{"formula": "ordered Al₀.₇₅In₀.₂₅(100) surface", "sg": "I4/mmm, No. 139", "case": "slab thickness = 6.3 Å", "xc": "PET-OMat-S (machine-learned potential)", "surface energy [J/m²]": 0.6}
{"formula": "Al2PAs", "sg": "R3m", "case": "(11-20) surface, 17.7 Å film", "xc": "MACE-MPA-0 (machine-learned potential)", "surface energy [J/m²]": 0.7}
{"formula": "Cl6 Cs5 Rb1(101̄0) surface", "sg": "P3̄m1, No. 164", "case": "slab thickness = 12.6 Å", "xc": "r2SCAN", "remark": "doubtful: it includes the strain energy of another functional's geometry", "surface energy [J/m²]": 0.3}
{"formula": "β-NiAl(110) surface", "case": "slab thickness = 6.1 Å", "xc": "PET-OMat-S (machine-learned potential)", "surface energy [J/m²]": 1.5}
{"formula": "marcasite FeTe₂(001) surface", "case": "slab thickness = 5.8 Å", "xc": "PET-MAD-S 1.6 (machine-learned potential)", "surface energy [J/m²]": 1.1}
{"formula": "B4 MgSe(112̄0) surface", "case": "slab thickness = 6.3 Å", "xc": "r2SCAN", "surface energy [J/m²]": 0.5}
{"formula": "Ag2 Ba1 S4 Ti1(010) surface", "sg": "I222, No. 23", "case": "slab thickness = 7.0 Å", "xc": "LDA", "surface energy [J/m²]": 0.3}
{"formula": "GaAlP2", "sg": "R3m", "case": "(11-20) surface, 7.8 Å film", "xc": "PBEsol", "remark": "doubtful: it includes the strain energy of another functional's geometry", "surface energy [J/m²]": 0.9}
{"formula": "Co1 Pt1 Si2(001) surface", "sg": "P2₁, No. 4", "case": "slab thickness = 9.4 Å", "xc": "MACE-MPA-0 (machine-learned potential)", "surface energy [J/m²]": 1.3}
{"formula": "B4 Fe2 Mo1(001) surface", "sg": "Immm, No. 71", "case": "slab thickness = 18.8 Å", "xc": "LDA (VWN)", "remark": "doubtful: it includes the strain energy of another functional's geometry", "surface energy [J/m²]": 3.1}
{"formula": "hcp Li", "sg": "P63/mmc", "case": "(0001) surface, 5.1 Å film", "xc": "RPBE", "surface energy [J/m²]": 0.5}
{"formula": "C1 In2 Te1(112̄0) surface", "sg": "R3m, No. 160", "case": "slab thickness = 7.9 Å", "xc": "LDA", "remark": "doubtful: it includes the strain energy of another functional's geometry", "surface energy [J/m²]": 0.6}
{"formula": "Mg4 O7 Zn3(100) surface", "sg": "C2/m, No. 12", "case": "slab thickness = 9.5 Å", "xc": "revPBE", "remark": "doubtful: it includes the strain energy of another functional's geometry", "surface energy [J/m²]": 1.0}
{"formula": "orthorhombic perovskite CaRuO₃(100) surface", "case": "slab thickness = 5.5 Å", "xc": "MACE-MPA-0 (machine-learned potential)", "surface energy [J/m²]": 1.1}
{"formula": "ordered Ge₀.₅Si₀.₅O₂(110) surface", "sg": "C222₁, No. 20", "case": "slab thickness = 15.0 Å", "xc": "LDA", "remark": "doubtful: it includes the strain energy of another functional's geometry", "surface energy [J/m²]": 1.0}
{"formula": "TiPdAlAs", "sg": "Pmn21", "case": "(100) surface, 5.4 Å film", "xc": "PBE", "surface energy [J/m²]": 1.2}
{"formula": "C49-TiSi₂(100) surface", "case": "slab thickness = 5.3 Å", "xc": "r2SCAN", "surface energy [J/m²]": 2.2}
{"formula": "Al1 C1 N1 W1(112̄0) surface", "sg": "P3m1, No. 156", "case": "slab thickness = 9.4 Å", "xc": "PBE", "surface energy [J/m²]": 1.7}
{"formula": "ScAlO3", "sg": "C2/m", "case": "(001) surface, 12.8 Å film", "xc": "RPBE", "remark": "doubtful: it includes the strain energy of another functional's geometry", "surface energy [J/m²]": 0.9}
{"formula": "Mn₂AlB₂ MAB phase(100) surface", "case": "slab thickness = 5.7 Å", "xc": "SevenNet-0 (machine-learned potential)", "surface energy [J/m²]": 2.6}
{"formula": "Zr2CS MAX phase", "sg": "P63/mmc", "case": "(11-20) surface, 5.1 Å film", "xc": "r2SCAN+rVV10", "remark": "doubtful: it includes the strain energy of another functional's geometry", "surface energy [J/m²]": 2.5}
{"formula": "ordered SnSe₀.₅Te₀.₅(112̄0) surface", "sg": "R3̄m, No. 166", "case": "slab thickness = 4.3 Å", "xc": "PBE", "remark": "doubtful: it includes the strain energy of another functional's geometry", "surface energy [J/m²]": 0.1}
{"formula": "Mo1 N2 Ta1(101̄0) surface", "sg": "P3̄m1, No. 164", "case": "slab thickness = 5.0 Å", "xc": "SevenNet-l3i5 (machine-learned potential)", "surface energy [J/m²]": 1.5}
{"formula": "HfN", "sg": "P63/mmc", "case": "(10-10) surface, 8.1 Å film", "xc": "RPBE", "remark": "doubtful: it includes the strain energy of another functional's geometry", "surface energy [J/m²]": 2.1}
{"formula": "TiO₂(B)", "sg": "C2/m, No. 12", "case": "(001)-oriented surface, slab thickness = 12.7 Å", "xc": "LDA", "remark": "doubtful: it includes the strain energy of another functional's geometry", "surface energy [J/m²]": 0.9, "experimental value": "TiO2 (rutile, P42/mnm): mean surface energy = 2.2 J/m² (anhydrous surface)"}
{"formula": "L12 AuCu3", "sg": "Pm-3m", "case": "(111) surface, 4.4 Å film", "xc": "PBE+D3(BJ)", "remark": "doubtful: it includes the strain energy of another functional's geometry", "surface energy [J/m²]": 1.8}
{"formula": "wurtzite GaP(112̄0) surface", "case": "slab thickness = 7.7 Å", "xc": "PBEsol+D3(BJ)", "surface energy [J/m²]": 1.0, "experimental value": "GaP (F-43m): surface energy = 0.94 J/m² ((110) face, fracture energy, fracture experiments)"}
{"formula": "AcH2", "sg": "Fm-3m", "case": "(111) surface, 16.9 Å film", "xc": "LDA", "remark": "doubtful: it includes the strain energy of another functional's geometry", "surface energy [J/m²]": 0.7}
{"formula": "B2 RuAl", "sg": "Pm-3m", "case": "(110) surface, 12.6 Å film", "xc": "WC", "remark": "doubtful: it includes the strain energy of another functional's geometry", "surface energy [J/m²]": 2.5}
{"formula": "C1 Hf1 N2 Nb2(101̄0) surface", "sg": "P3̄m1, No. 164", "case": "slab thickness = 8.2 Å", "xc": "PBEsol", "surface energy [J/m²]": 2.7}
{"formula": "fluorite-type CoSi₂(110) surface", "sg": "Fm3̄m, No. 225", "case": "slab thickness = 7.5 Å", "xc": "SevenNet-l3i5 (machine-learned potential)", "surface energy [J/m²]": 1.6}
{"formula": "rock-salt ScN", "sg": "Fm-3m", "case": "(001) surface, 15.7 Å film", "xc": "PET-OMAD-S (machine-learned potential)", "surface energy [J/m²]": 1.4}